Simulation summary

| Formula | Symmetry | Case | Method | Remark | E_rel (reference: Cm ordering, 71% unlike pairs) [meV atom⁻¹] |
|---|---|---|---|---|---|
| AlInBSb3 | Cc | - | r2SCAN | doubtful: it includes the strain energy of another functional's geometry | 1.112 |
| InHgAgTe3 | Cc | - | HSE06 | doubtful: it includes the strain energy of another functional's geometry | -1.759 |
| AgCdInSe3 | Cc | - | HSE06 | - | -0.226 |
| AlZnAgSe3 | Cm | Cm-ordered, unlike-pair fraction 57% | HSE06 | - | 11.84 |